{"formula": "amorphous 1:3:6 indium-gallium-zinc oxide", "case": "In atom (with a share of the trapped electrons; neighbours O at 2.06, 2.11 and 2.18 Å; nearest metal Ga at 2.63 Å; 1.62 Å from the defect) at an O vacancy (charge 0; the missing O was bonded to 1 In, 1 Ga and 2 Zn; nearest metals In at 1.6 Å, Ga at 1.9 Å, Zn at 2.1 Å, Zn at 2.1 Å and Zn at 3.5 Å)", "xc": "LAK ΔSCF on r2SCAN geometries", "remark": "not checked against measurements; a learned potential made the glass", "core-level In 3d binding-energy shift (relative to its element's mean in the defect-free film) [eV]": 0.15}
{"formula": "clean anatase TiO2(101) surface", "case": "C atom (bonded to 3 H and C; one of 2 alike) of intact adsorbed AlMe2(OiPr), coverage 0.86 per nm²", "xc": "r2SCAN on r2SCAN+rVV10 geometries", "Bader charge of C (ground state) [e]": -0.01, "Bader charge of C (with the core hole, counting its charge) [e]": -1.11, "adsorbate's gain of Bader electrons with the core hole (which overstates the charge transfer)": 0.13, "range of the initial-state C 1s shifts over the like atoms (highest less lowest) [eV]": 0.20}
{"formula": "monoclinic YAl3N4", "sg": "Cm, No. 8", "case": "platinum atom occupying an yttrium lattice site (PtY), an ordered alloy", "xc": "r²SCAN", "remark": "the spin is unsure", "unpaired electrons (charge +3)": 0.0, "unpaired electrons (charge +2)": 1, "unpaired electrons (charge +1)": 0.0, "unpaired electrons (charge 0)": 1, "unpaired electrons (charge -1)": 0.0, "unpaired electrons (charge -2)": 1}
{"formula": "a-InZnO (In:Zn = 1:2)", "case": "O atom (bonded to 1 In and 3 Zn; 2.77 Å from the defect) at interstitial H (charge -1; as H on metal; nearest metals In at 1.9 Å, In at 2.0 Å, Zn at 2.8 Å, In at 2.9 Å and Zn at 3.1 Å)", "xc": "r²SCAN", "remark": "such values missed their lab check; a learned potential made the glass; usually not the lowest form at this charge", "quadrupole coupling C_Q of ¹⁷O [MHz]": -2.07, "field-gradient asymmetry η": 0.84}
{"formula": "interstitial H near the interface of SiO2 on Ge(001)", "case": "5.6 Å into the amorphous SiO2 from interface 2, bonded to 1 O at charge +1, bonded to 1 Si at charge -1", "xc": "TASK", "remark": "one site in one model; its depth differs with its charge; the same calculation in HSE06 missed its lab check", "transition level above valence band of Ge (+1/-1) [eV]": 0.70}
{"formula": "tetragonal (P42/nmc) HfO2 with Ba on 3.12% of the cation sites and W on 3.12% of the cation sites", "case": "stress-free, one quasi-random Hf30BaWO64 cell", "xc": "LDA", "remark": "the same calculation in r2SCAN+rVV10 missed its lab check; the tetragonal cell is distorted, and is tetragonal only on average", "mean static permittivity (at fixed strain)": 36.4, "lowest principal static permittivity (at fixed strain)": 23.9, "middle principal static permittivity (at fixed strain)": 32.9, "highest principal static permittivity (at fixed strain)": 52.4}
{"formula": "SiH3N(CH3)2(ad) → SiH2N(CH3)2(ad) + H(ad) on Ni/Si-terminated NiSi(111) precovered with CO at 8.6 × 10¹⁴ cm⁻²", "case": "1.16 nm² cell", "xc": "rev-vdW-DF2", "remark": "this method missed its lab check on clean surfaces' barriers; the barrier may be too high, as the path starts above the reactants' lowest state; the surface itself rearranges; the layer rearranges into a higher form than its reference, and a lower one may exist", "energy of the transition state relative to the gas-phase reactant [eV]": 0.43}
{"formula": "cubic copper(I) oxide (Cu2O)", "sg": "Pn-3m, No. 224", "case": "chlorine–vacancy complex (ClO–VO), in its lowest form at each charge", "xc": "HSEsol", "remark": "not checked against measurements", "lowest principal value of the elastic dipole (positive if it expands the crystal) (charge +1, Fermi level at the valence band top) [eV]": 0.4, "middle principal value of the elastic dipole (positive if it expands the crystal) (charge +1, Fermi level at the valence band top) [eV]": 0.5, "highest principal value of the elastic dipole (positive if it expands the crystal) (charge +1, Fermi level at the valence band top) [eV]": 1.3}
{"formula": "the reactant complex of the gas-phase reaction Mo(MeCp)(CO)(NO) + SiF(OH)(OSiH3)2 → MoH(OSiF(OSiH3)2)(MeCp)(CO)(NO)", "case": "singlet; second reactant: a molecular model of a silanol beside a fluoride; surface modeled: silica", "xc": "r2SCAN-D4//ωB97X-D3(BJ)", "remark": "not checked against measurements", "enthalpy at 298 K relative to the separated reactants [kJ/mol]": -169.3}
{"formula": "Hf0.5Zr0.5O2:Ho (18.8 cat%) in the monoclinic P21/c phase with compensating V_O on 4.69% of sites", "case": "stress-free, one quasi-random Hf13Zr13Ho6O61 cell", "xc": "LDA", "remark": "not checked against measurements", "mean optical permittivity": 4.91}
{"formula": "a-InZnO (In:Zn = 1:1)", "case": "O atom (bonded to 1 In and 3 Zn; 3.42 Å from the defect) at an O vacancy (charge 0; the missing O was bonded to 1 In and 2 Zn; nearest metals Zn at 1.7 Å, In at 1.8 Å, Zn at 2.3 Å, Zn at 3.4 Å and Zn at 3.5 Å)", "xc": "LAK on r2SCAN geometries", "remark": "such values missed their lab check; a learned potential made the glass; the structure isn't a minimum in HSE06", "quadrupole coupling C_Q of ¹⁷O [MHz]": 1.96}
{"formula": "RuO3 adsorbate on the Al/Ru-terminated RuAl(110) facet", "xc": "optB88-vdW//rev-vdW-DF2", "remark": "the same calculation in rev-vdW-DF2 missed its lab check; some starts fell apart, so it may be short-lived", "adsorption energy (negative if bound) [eV]": -5.44, "formation energy (against Ru(s), H2O(g) and H2(g)) [eV]": 0.31}
{"formula": "ZrF4 in amorphous form", "case": "reaction Zr(NH3)* + NH3(g) → Zr(NH3)2* at a top Zr atom (originally bonded to 6 F), 1.39 nm² cell", "xc": "RPBE//r2SCAN+rVV10", "remark": "not checked against measurements; one site of one small amorphous model", "reaction energy of the ligand's uptake [eV]": -0.63}
{"formula": "Ag at the coincidence interface of Mo(110) with Ru(0001)", "case": "most stable site, one solute atom per 1.05 nm², matched at 15:16 surface cells, rotated by 24.7°, Ru strained by 3% and 0.9%", "xc": "r²SCAN", "remark": "an idealized interface, with no sites tried inside the Ru", "shortest Ag-Ru distance from the solute [Å]": 2.57, "shortest Ag-Mo distance from the solute [Å]": 2.70, "Bader charge of the Ag solute [e]": -0.50, "Voronoi volume of the Ag solute [Å³]": 16.7}
{"formula": "near-interfacial H_i defect in an a-La2O3/a-SiO2 stack", "case": "1.6 Å into the amorphous La2O3 from interface 2, bonded to 1 La + 1 O at charge +1, bonded to 4 La at charge -1, Fermi level at the VBM of amorphous La2O3, against H2 molecules", "xc": "HISS", "remark": "one site in one model; the H stays a proton, with its electrons on the stack's own atoms; not checked against measurements", "formation energy (charge 0) [eV]": 0.75}
{"formula": "amorphous Si:H at 10 at.% H concentration (cell composition H12Si108)", "case": "reaction Si-H + NH3 → Si-NH2 + H2 of one molecule with one Si-H bond, at one 1.5 Å bond picked as typical, with the attacked Si bonded to H at 1.50, Si at 2.35, Si at 2.36 and Si at 2.36 Å, and the leaving H to 1 Si", "xc": "PBE0-D3(BJ) on r2SCAN+rVV10 geometries", "remark": "barely checked against measurements; a learned potential made the glass; some cells of the glass have a lower form; probably about 0.2 eV too low, to judge by coupled cluster on molecules; the highest of 2 saddles", "transition-state energy (relative to the free gas and the empty glass) [eV]": 1.38}
{"formula": "A-lanthana", "case": "hafnium–hydrogen complex (Hf_La–H_i), charge +2, C1 symmetry, local vibrational mode: the 3rd highest of 3 found about its light atoms, a bend or wag of H across its bond to O", "xc": "PBEsol at r2SCAN's lattice", "harmonic wavenumber [cm-1]": 951}
{"formula": "4H-silicon carbide", "case": "magnesium–fluorine complex (Mg_Si–F_i), on the quasi-cubic site of Si, net spin 1 μB at charge 0 and 0 μB at charge -1", "xc": "HISS", "remark": "such values missed their lab check", "vertical emission energy if radiative (electron capture at charge 0) [eV]": 1.68, "vertical photoionization energy (electron release from charge -1) [eV]": 2.90, "vertical emission energy if radiative (hole capture at charge -1) [eV]": 0.78, "vertical photoionization energy (hole release from charge 0) [eV]": 2.00}
{"formula": "amorphous 2:3:1 indium-gallium-zinc oxide", "case": "Ga atom (bonded to 5 O; 3.75 Å from the defect) at an O vacancy holding two H (charge 0; as two H on metals; the missing O was bonded to 1 In and 2 Ga; nearest metals Ga at 1.8 Å, In at 2.2 Å, Ga at 2.4 Å, Ga at 3.4 Å and Ga at 3.8 Å)", "xc": "r²SCAN", "remark": "such values missed their lab check; a learned potential made the glass", "quadrupole coupling C_Q of ⁷¹Ga [MHz]": -10.4, "field-gradient asymmetry η": 0.23}
{"formula": "an As dangling bond (backed by two Ga and one Al) near the interface of Al2O3 on As-terminated GaAs(001)", "case": "1.0 Å into the GaAs from interface 2, the lower As-terminated (001) face of GaAs against Al2O3, total charge +1, reaction: among the atoms of As-H, a step that breaks As-H and forms As-H and As-As", "xc": "r2SCAN + harmonic transition-state theory", "remark": "one path at one site in one model; a more direct path may be much lower; only H's modes are counted; no tunnelling; not checked against measurements", "kinetic isotope effect on the forward rate, hydrogen over deuterium (at 125 °C)": 1.9, "kinetic isotope effect on the forward rate, hydrogen over deuterium (at 400 °C)": 1.6, "kinetic isotope effect on the reverse rate, hydrogen over deuterium (at 125 °C)": 2.8, "kinetic isotope effect on the reverse rate, hydrogen over deuterium (at 400 °C)": 1.9}
{"formula": "amorphous W36Si14N50 with one W atom replaced by Mg", "case": "mean over sites", "xc": "PBEsol on r2SCAN geometries", "remark": "not checked against measurements; a learned potential made the glass; the glass settled further at some sites", "substitution energy (against bulk Mg and bulk W) [eV]": -0.82}
{"formula": "interstitial O in amorphous In-Ga-Zn oxide (In:Ga:Zn = 1:4:1)", "xc": "HSE", "remark": "a learned potential made the glass; not checked against measurements; it may sooner change its charge at most sites; a lower hop is often missed", "standard deviation over sites of the lowest single-hop barrier (charge 0, the O-O bond passes to another pair of O) [eV]": 0.26}
{"formula": "AlAs", "sg": "F-43m", "case": "under a constant hydrostatic pressure of 8 GPa, in shear on (111) along [11-2], other stresses relaxed, stress and strain counted from the hydrostatic state", "xc": "r²SCAN", "remark": "on a k-mesh that may miss the band edges", "calculated band gap (at 38.5% shear strain) [eV]": 0.00, "calculated band gap (at 42% shear strain) [eV]": 0.00}
{"formula": "hydroxylated α-cristobalite SiO2(101) (single silanols, 4.9 OH/nm²)", "case": "band of the bend of OH bonded to Si (mixed with the Si-O stretch of OH bonded to Si; motion of the slab's own bonds; the lower in wavenumber of 2 such; one mode per cell) at the reacting site before the step O-SiMe3* + AlCl3 → O-AlCl2* + SiMe3Cl (earlier: SiMe3(NMe2) binds at O-H and loses NMe2 as HNMe2), 1.6 nm² cell", "xc": "GGA-PBEsol", "remark": "not checked against measurements", "infrared intensity (per cell, field normal to the surface) [km/mol]": 5.0}